Computed values

O vacancy with 2 N in place of 2 O beside it near the interface of amorphous Al2O3 on bixbyite In2O3(001), 0.0 Å into the bixbyite In2O3 from interface 1; HSE06 hybrid DFT (remark: one site in one model; a metastable level; involves a charge at which two N have bonded as N2 or its anion; includes a wider rearrangement of the stack; this method missed its lab check); +6/+5 transition level above the VBM of bixbyite In2O3: 1.54 eV; +5/+4 transition level above the VBM of bixbyite In2O3: 0.82 eV